According to DFT-r2SCAN, an In atom (bonded to 4 O; to 5 O without the defect; 2.43 Å from the defect) at an O vacancy (charge +2; the missing O was bonded to 1 In and 1 Ga; nearest metals In at 2.4 Å, Ga at 2.5 Å, In at 3.0 Å, Ga at 3.3 Å and Zn at 3.3 Å) in low-density amorphous InGaZnO4 (4.75 g/cm³) (remark: not checked against measurements; a learned potential made the glass; includes a lasting rearrangement of the glass; without the cell's charged background, about 0.2 eV higher per unit of positive charge; with the core hole its sign may differ) has an initial-state In 1s core-level binding energy shift relative to the In average in the defect-free film of 1.19 eV and an initial-state In 1s core-level binding energy shift relative to the same atom in the defect-free structure of 1.02 eV.